First-principles data

| crystal | space group | system | theory | remark | result |
|---|---|---|---|---|---|
| F-terminated Si(110) (one F per surface Si atom) | - | etch step (*Si)(*SiF)2SiF + H2O(g) → (*Si)(*SiF)2Si(OH) + HF(g) (H2O replacing F), simulation cell of 1.25 nm² | HSE06-D3(BJ)//r2SCAN+rVV10 | r2SCAN+rVV10 missed its lab check on barriers | activation barrier (from the adsorbed state) 1.18 eV; transition-state energy (relative to the separated reactants) 0.86 eV; reverse barrier (from the adsorbed products) 0.42 eV |
| cubic AlGa7As8 | F-43m, no. 216 | oxygen atom occupying an arsenic lattice site, ordered-alloy host, Wyckoff position 16e, coordinated by 1 Al and 3 Ga (mean bond length 2.45 Å), growth limit most favourable to the defect, Δμ(O) = -5.28 eV, Δμ(As) = -0.9 eV vs. the elemental phases | r2SCAN with HSE06 band edges | not checked against measurements | formation energy with Fermi level at valence band top (charge +1) 2.84 eV; formation energy with Fermi level at valence band top (charge 0) 3.76 eV; formation energy with Fermi level at valence band top (charge -1) 4.62 eV; formation energy with Fermi level in mid gap 3.58 eV |
| tetragonal strontium titanium trioxide | - | vanadium atom occupying a titanium lattice site, charge 0, spin 1/2, about C1 symmetry, nucleus: V with 6 O at 1.75 to 2.02 Å, part of the defect and with the most spin | DD-PBE0 on HSE06 geometries | not checked against measurements; some of the distortion may be the host's own | quadrupole coupling eQVzz/h of ⁵¹V -4.96 MHz |
| amorphous 2:1:2 indium-gallium-zinc oxide | - | O atom (bonded to 1 In and 3 Zn; 3.45 Å from the defect) at interstitial H (charge -1; as a hydroxyl; nearest metals Zn at 2.5 Å, In at 2.8 Å, In at 3.0 Å, In at 3.1 Å and Zn at 3.2 Å) | DFT (r2SCAN) | such values missed their lab check; a learned potential made the glass; metals trap two of the electrons, and in HSE06 such forms are almost never as stable as charge +1 | quadrupole coupling C_Q of ¹⁷O 3.07 MHz; field-gradient asymmetry η 0.71 |
| alpha-Al2O3 | R-3c | Si on Al's site next to interstitial O, charge -1, C1 symmetry, local vibrational mode: the 2nd highest of 2, mostly of atoms other than the defect's Si and O | DFT (r2SCAN) | - | share of the mode's kinetic energy (on a nearby O) 0.47; share of the mode's kinetic energy (on an O 2.16 Å from the defect's O) 0.20; share of the mode's kinetic energy (on an O 1.70 Å from the defect's Si) 0.13; share of the mode's kinetic energy (on the defect's Si) 0.03 |
| isolated Ti adatom on a freestanding 2H-phase WSe2 monolayer biaxially stretched by 4% | - | - | r2SCAN+rVV10 with spin–orbit coupling | such values missed their lab check | transition level above valence band (+2/+1) -0.36 eV; transition level below conduction band (+2/+1) 1.32 eV; transition level relative to the vacuum level (+2/+1) -5.62 eV |
| dried amorphous SiO2, with strained, exposed Si and 1.4 free OH per nm² | - | surface O atom (bonded to Si, and to Si of the adsorbate; 0.9 Å below the adsorbate-free surface's top heavy atom) beside reacted SiH3(NMe2) (split into C2H8NSi (on O) and H (on Si)), coverage 0.69 per nm² | PBEsol ΔSCF on r2SCAN+rVV10 geometries | its lab check passed, but had no case like this; one small patch, and a learned potential made the glass; the surface is metastable, as it has a lower form; other products may be lower | core-level O 1s binding energy (from the vacuum level of the adsorbate-free surface, calibrated to one measured line) 537.90 eV; core-level O 1s binding-energy shift (relative to the substrate's own line) -0.27 eV |
| Hf0.5Zr0.5O2/SiO2 on a (001)-oriented silicon substrate | - | O atom (bonded to 3 Zr at 2.04 to 2.48 Å; 2.4 Å from the defect's centre; 3.7 Å into the amorphous Hf0.5Zr0.5O2 from the SiO2/Hf0.5Zr0.5O2 interface nearest the channel's lower face) at an O vacancy (charge 0; 2.8 Å into the amorphous Hf0.5Zr0.5O2 from the SiO2/Hf0.5Zr0.5O2 interface nearest the channel's lower face) in a stack | r2SCAN ΔSCF on HSE06 geometries | atoms' shifts narrowly missed their lab check; one small model of the interface; a final state kept from drawing electrons into an empty level; includes this model's interface dipole | core-level O 1s binding-energy shift (relative to the mean line inside the amorphous SiO2 on the channel's upper face without the defect) -1.75 eV |
| clean (-111)-oriented monoclinic ZrO2 surface | - | surface O atom (bonded to Zr, and to Si of the adsorbate; 0.7 Å above the adsorbate-free surface's top heavy atom) beside the adsorbed product of the step SiCl3* → SiCl2* + Cl* (earlier: Si2Cl6 dissociates at its bond to SiCl3; SiCl3 = trichlorosilyl), areal coverage of 0.75 per square nanometer | PBEsol ΔSCF on r2SCAN+rVV10 geometries | its lab check passed, but had no case like this; the product may have lower forms | core-level O 1s binding energy (from the vacuum level of the adsorbate-free surface, calibrated to one measured line) 535.46 eV; core-level O 1s binding-energy shift (relative to the substrate's own line) 0.12 eV |
| amorphous InGaZnO4 (cooled at 3 K/ps) | - | O atom (bonded to 2 Ga and 2 Zn; 3.95 Å from the defect) at an O vacancy holding one H (charge -1; as H on metal; the missing O was bonded to 1 In, 1 Ga and 1 Zn; nearest metals Ga at 1.6 Å, In at 1.9 Å, Zn at 1.9 Å, Ga at 3.2 Å and In at 3.5 Å) | DFT (r2SCAN) | not checked against measurements; a learned potential made the glass; metals trap two of the electrons, and in HSE06 such forms are almost never as stable as charge +1; includes a lasting rearrangement of the glass; without the cell's charged background, about 0.2 eV higher per unit of positive charge; with the core hole its sign may differ | initial-state O 1s binding-energy shift (relative to its element's mean in the defect-free film) 0.72 eV; initial-state O 1s binding-energy shift (relative to the same atom without the defect) 0.04 eV |
| SiO2 on a 4H-SiC(1-100) substrate | - | Si atom (bonded to 3 C at 1.89 to 1.97 Å and 1 Si at 2.59 Å; 1.9 Å from the defect's centre; 1.9 Å into the 4H-SiC from the interface) at a C vacancy (charge -2; 3.7 Å into the 4H-SiC from the interface) in a stack | PBEsol ΔSCF on HSE06 geometries | atoms' shifts narrowly missed their lab check; one small model of the interface; the frozen core made Si's shifts 12% too large in test molecules | core-level Si 2p binding-energy shift (relative to the mean line inside the 4H-SiC without the defect) -1.74 eV; initial-state part of the Si 2p shift (relative to the mean line inside the 4H-SiC without the defect) -1.45 eV; final-state (screening) part of the Si 2p shift (relative to the mean line inside the 4H-SiC without the defect) -0.29 eV |
| pre-reaction complex of the gas-phase protolysis Mo(NH2)2Cl2 + NH3 → Mo(NH2)3Cl + HCl | - | triplet multiplicity | PBE0-D3(BJ)//ωB97X-D3(BJ) | not checked against measurements | enthalpy at 298 K relative to the separated reactants -121.2 kJ/mol |